Simulation summary

formula & space group & case & method & result \\
\hline
BaCu2O2 & I41/amd & - & rev-vdW-DF2 & net moment 0.0 μB/atom \\
Ta3Te2 & I4/mmm & (001) surface & RPBE & adsorption energy of O by RPBE 1.65 eV \\
MnPdF6 & R-3 & - & r2SCAN+rVV10 & largest atomic moment 2.37 μB; magnetisation 0.12 T; lead of parallel spins over the best other order -27 meV per magnetic atom \\
HgCd3S4 & P-43m & - & r2SCAN+rVV10 & net moment 0.0 μB/atom \\
Ti3ZnO & Pm-3m & - & r²SCAN & volume 14 Å³/atom \\
Bi2TeS2 & R3m & - & r2SCAN+rVV10 & bulk modulus 34 GPa \\
Hf7SiO16 & P1 & - & r²SCAN & static permittivity 20 \\
BaSrTa2O7 & Immm & - & r²SCAN & net moment 0.0 μB/atom \\
Zr4MnCu & I422 & (110) surface & r²SCAN & work function 3.3 eV \\
Sr7LuZr8(BO3)16 & P1 & - & r2SCAN0 & energy of formation -3.2 eV/atom \\
HfNiGe & Pnma & - & r²SCAN & elongation of the equilibrium shape 1.01; flatness of the equilibrium shape 1.07; share of the equilibrium shape on its main form of face 24 %; mean surface energy of the equilibrium shape 2.01 J/m²; formation energy of a 5 nm particle -0.525 eV per atom; sphericity of the equilibrium shape 0.95 \\
GaRuO4 & P2_1/c & neutral missing oxygen atom, under oxygen-rich conditions & r²SCAN & defect formation energy 2.2 eV \\